Calculations on ordered Ga$_{0.75}$Al$_{0.25}$Sb [P3m1] with MACE-MPA-0 (machine-learned potential) yield a lowest optical phonon at the zone centre (negative if imaginary) of 38.93 cm⁻¹.
Calculations on rutile ZnF$_2$ (ε_[001] = -3%, uniaxial) with DFT (PBE) yield a lowest optical phonon at the zone centre (negative if imaginary) of 64.20 cm⁻¹, a mean electronic relative permittivity of 2.530, a long-wavelength refractive index (mean over directions) of 1.591 and a birefringence (extraordinary less ordinary index) of 0.027. Experiment gives unstrained ZnF2 (rutile, P42/mnm) a refractive index of 1.497 (single crystal).
Calculations on half-Heusler MgAuSn with DFT (PBE) yield a lowest optical phonon at the zone centre (negative if imaginary) of 124.0 cm⁻¹.
Calculations on YNbO$_4$ [P-4m2] with DFT (PBEsol) yield a lowest optical phonon at the zone centre (negative if imaginary) of -191.7 cm⁻¹, a mean electronic relative permittivity of 6.692, a long-wavelength refractive index (mean over directions) of 2.587 and a birefringence (extraordinary less ordinary index) of -0.392.
Calculations on Fe$_6$PtGe [P4/mmm] with SevenNet-l3i5 (machine-learned potential) (remark: doubtful: it relaxed to a cell whose proportions differ from the given one's by over 8%) yield a lowest optical phonon at the zone centre (negative if imaginary) of -37.18 cm⁻¹.
With PET-OMat-S (machine-learned potential), we obtain for Li5ZrP3 [C2/c] a lowest optical phonon at the zone centre (negative if imaginary) of 114.2 cm⁻¹.
Calculations on YInO$_3$ [R3c] with DFT (PBEsol) yield a lowest optical phonon at the zone centre (negative if imaginary) of 136.7 cm⁻¹.
Calculations on ordered SnS$_{0.5}$Se$_{0.25}$Te$_{0.25}$ [Pm] with optB88-vdW yield a lowest optical phonon at the zone centre (negative if imaginary) of 25.87 cm⁻¹.
With MACE-MPA-0 (machine-learned potential), we obtain for Pb$_2$SrIrO$_6$ [Fm-3m] a lowest optical phonon at the zone centre (negative if imaginary) of -193.8 cm⁻¹.
Calculations on a 2D form of MoS$_2$ (under an in-plane biaxial strain of +1.2%) with PET-OMat-S (machine-learned potential) yield a lowest optical phonon at the zone centre (negative if imaginary) of 269.9 cm⁻¹.
Calculations on PbSnSeTe [R3m] (biaxial ε$_∥$ = -3.6%, (0001) plane) with DFT-LDA yield a lowest optical phonon at the zone centre (negative if imaginary) of 57.88 cm⁻¹.
With r2SCAN meta-GGA, we obtain for a 2D form of CoCl$_2$ (uniaxial strain of -1.5% parallel to the shortest primitive vector) a lowest optical phonon at the zone centre (negative if imaginary) of 157.7 cm⁻¹.
Calculations on Ge$_2$SiC$_3$ [Cm] with PET-OMat-S (machine-learned potential) yield a lowest optical phonon at the zone centre (negative if imaginary) of 11.70 cm⁻¹.
With DFT (PBE), we obtain for WTiO$_4$ [Cmmm] a lowest optical phonon at the zone centre (negative if imaginary) of 139.1 cm⁻¹.
Calculations on CsCl-type RuSi [Pm-3m] (biaxial ε$_∥$ = +3%, (110) plane) with DFT (PBEsol) yield a lowest optical phonon at the zone centre (negative if imaginary) of 142.8 cm⁻¹.
With PBE+D3(BJ), we obtain for w-InN a lowest optical phonon at the zone centre (negative if imaginary) of 82.28 cm⁻¹.
Calculations on TiNbAl$_6$ [Cmmm] (ε_[100] = -1.5%, uniaxial) with PET-OMat-S (machine-learned potential) yield a lowest optical phonon at the zone centre (negative if imaginary) of 148.8 cm⁻¹.
Calculations on Ca$_3$In [Fm-3m] (biaxial ε$_∥$ = +0.75%, (111) plane) with DFT (PBEsol) yield a lowest optical phonon at the zone centre (negative if imaginary) of 80.49 cm⁻¹.
With SevenNet-0 (machine-learned potential), we obtain for a 2D form of ordered W$_{0.5}$Mo$_{0.5}$Te$_2$ a lowest optical phonon at the zone centre (negative if imaginary) of 30.39 cm⁻¹.
With PBE+D3(BJ), we obtain for ordered Cd$_{0.5}$Hg$_{0.5}$Cl$_2$ [C2/m] a lowest optical phonon at the zone centre (negative if imaginary) of 32.28 cm⁻¹, a mean electronic relative permittivity of 3.846 and a long-wavelength refractive index (mean over directions) of 1.961.
With EAM (force field), we obtain for Ti$_2$W$_2$CoCu$_3$ [I4mm] (remark: doubtful: it relaxed to a cell whose proportions differ from the given one's by over 8%) a lowest optical phonon at the zone centre (negative if imaginary) of 99.04 cm⁻¹.
With GFN1-xTB (tight binding), we obtain for hcp Ag [P63/mmc] (-1.5% biaxial strain in the (0001) plane) a lowest optical phonon at the zone centre (negative if imaginary) of 59.02 cm⁻¹.
With DFT (PBEsol), we obtain for ordered AlSb$_{0.2}$As$_{0.8}$ [R3m] a lowest optical phonon at the zone centre (negative if imaginary) of 42.31 cm⁻¹.
With CHGNet 0.3.0 (machine-learned potential), we obtain for a 2D form of MoSe$_2$ a lowest optical phonon at the zone centre (negative if imaginary) of 117.9 cm⁻¹.